1. rhodium adatoms on the (211) face of rhodium, supercell area of 1.07 nm²: rev-vdW-DF2 (remark: not checked against measurements; at best metastable in rev-vdW-DF2; a forced packing, past saturation) average formation energy per adsorbed species at 17.8 per square nanometre, referred to solid rhodium 0.27 eV
2. fluorinated wurtzite ZnO(10-10), with 11.9 F per nm², surface O atom (bonded to 4 Zn; 1.7 Å below the adsorbate-free surface's top heavy atom) beside reacted HCOOH (split into CHO2 (on Zn) and H (on O)), coverage = 0.75/nm2: r²SCAN+rVV10 (remark: the surface is metastable, as it has a lower form; other products may be lower) shortest O-Zn bond distance 1.87 Å, distance from O to its farthest bonded Zn neighbor 2.15 Å
3. the gas-phase dissociative ionization e⁻ + Se(OH)(OEt) → Se(OH) + OEt⁺ (rearranged) + 2 e⁻: CCSD(T)//ωB97X-D3(BJ) (remark: not checked against measurements) E_th (thermochemical, 0 K) 8.83 eV
4. amorphous HfO2 with 6.7 OH/nm², reaction OH* + PhPO3H2 → C6H6O3P* + H2O (PhPO3H2 = phenylphosphonic acid), 1.19 nm² surface unit cell, gas-phase pressure of 10 Pa: transition-state theory on optB88-vdW//r²SCAN+rVV10 (remark: r2SCAN+rVV10 missed its lab check on sticking probabilities; no saddle was found; one patch of a glass that a learned potential made; other bonds change too; with estimated vibrations) log10 of net reaction events per site per second at 150 °C, disregarding competing reactions 4.3, log10 of net reaction events per site per second at 250 °C, disregarding competing reactions 3.4, log10 of net reaction events per site per second at 350 °C, disregarding competing reactions 2.3, log10 of net reaction events per site per second at 450 °C, disregarding competing reactions 2.2